DFT results

AsMnMo, (110) film, about 8 Å thick (on the ordered crystal's own axes), with Cr for the outermost Mn
functional: r2SCAN meta-GGA
remark: doubtful
work function: 4.58 eV

InSbSn2 (space group I-42d, No. 122), (110)-oriented surface, 7.0 Å film
functional: DFT-LDA
remark: doubtful: the k-mesh, or the interpolation on it, may be too coarse
work function: 4.44 eV